Calculated properties

Crystal & Case & Functional & Remark & Result \\
\hline
surface reaction CHCCH(CH)O_ads → CHCHO_ads + CHC_ads over Rh(100) & - & r²SCAN+rVV10//rev-vdW-DF2 & the same calculation in rev-vdW-DF2 missed its lab check & ETS − EIS, with the adsorbed reactant as initial state 0.60 eV \\
surface reaction HCOOH_ads → COOH_ads + H_ads on Ru(10-15) with 8.9 × 10¹⁴ cm⁻² of preadsorbed O & lateral cell area: 1.35 nm² & r²SCAN+rVV10//rev-vdW-DF2 & the same calculation in rev-vdW-DF2 missed its lab check on clean surfaces' barriers; the layer rearranges into a higher form than its reference, and a lower one may exist; the search may have missed a lower arrangement of the layer & ETS − EIS, with the adsorbed reactant as initial state 1.11 eV; transition-state energy relative to the separately adsorbed products 0.85 eV \\